r2SCAN run on NiSi2 (Fm-3m), Sb migration by the interstitial mechanism finished: Bader charge on Sb at the saddle point = 0.04 e, m_Sb at the TS = 0 μB, V_rel (saddle point) = 39.0 Å³, shortest Sb–Ni separation in the transition-state geometry = 2.31 Å, shortest Sb–Si separation in the transition-state geometry = 2.49 Å
r2SCAN run on TiN (Fm-3m, cubic), vacancy-mediated Sb diffusion, on Ti's site, paired with a vacancy of Ti finished: Bader charge of Sb in the lowest-energy configuration = 2.35 e, magnetic moment of Sb in the lowest-energy state = 0 μB, ground-state relaxation volume = 4.5 Å³, shortest Sb-N distance in the lowest-energy state = 2.06 Å
r2SCAN run on CoSi2 (Fm-3m, cubic), decohesion at a (111) layer of antimony atoms substituting for silicon, fluorite-type structure, 2.05 Sb per nm² or 1 per 4 primitive cells of the plane, neutral cell, cut between atomic planes 1.53 Å apart, with Si outermost on both sides, with Sb in the crystal before cleaving finished: QTAIM atomic charge q(Sb) = 0.34 e, minimum Sb-Co distance = 2.389 Å, out-of-plane expansion at the sheet = 0.10 Å
r2SCAN run on an extra Sb atom in amorphous NbN, relaxed from the largest voids, mean over sites (remark: a learned potential made the glass) finished: Bader charge of Sb at rest = -0.65 e, Bader volume of Sb at its equilibrium site = 25.2 Å³, magnetic moment of Sb at its equilibrium site = 0 μB, equilibrium distance between Sb and the closest atom = 2.71 Å
r2SCAN run on OsAl (Pm-3m), Sb on Os's site finished: QTAIM atomic charge q(Sb) = -0.61 e, μ(Sb) = 0 μB, relaxation volume = 8.8 Å³, minimum Sb-Al distance = 2.78 Å, minimum Sb-Os distance = 2.95 Å